CH$_{2}$CNH adsorbate on Rh(111) by rev-vdW-DF2 -> shortest bond from adsorbate C to surface Rh 1.97 Å, shortest bond from adsorbate N to surface Rh 2.12 Å, C-H bond length within the adsorbate 1.10 Å, C-C bond length within the adsorbate 1.45 Å, C-N bond length within the adsorbate 1.36 Å, N-H bond length within the adsorbate 1.03 Å